Simulation summary

compound, space group, system, functional, remark, result
tetragonal iron(II) sulfide, -, "atomically thin sheet, 3 layers", rVV10, doubtful, cleavage energy E_cl 0.51 J/m2
Na2LaLuS4(010), C2/m, 10.1 Å film, HSE06, -, calculated minimum vertical band gap 3.019 eV